Within GW (G0W0 from r²SCAN), Ba2HfS4 (space group I4/mmm) (start: r²SCAN) is found to have a theoretical VBM–CBM gap of 2.11 eV.